First-principles data

When a surface Co atom (bonded to 9 Co, and to Cl and Mo of the adsorbate; 0.1 Å above the adsorbate-free surface's top heavy atom) beside the adsorbed product of the step MoCl4* → MoCl3* + Cl* (earlier: MoCl5 dissociates at its bond to Cl) on bare Co(0001) (coverage 1.19 per nm²) is calculated with RPBE ΔSCF on r2SCAN+rVV10 geometries (remark: its lab check passed, but had no case like this; the product may have lower forms; about the mean of a spin-split line), the Co 2p3/2 core-level shift with respect to the substrate line is -0.19 eV.